Computed values

r2SCAN gives missing O atom near the interface of amorphous La<sub>2</sub>O<sub>3</sub> with amorphous SiO<sub>2</sub> (a-La<sub>2</sub>O<sub>3</sub> side, 0.8 Å from interface 2, local coordination 3 La + 1 Si, Fermi level at the valence band maximum of a-La<sub>2</sub>O<sub>3</sub>, O<sub>2</sub> molecule reference) (remark: one site in one model; a nearby site is lower; a lower state of another sort isn't counted; a lower structure may be missing; not checked against measurements) a formation energy, charge state +2 of 3.55 eV.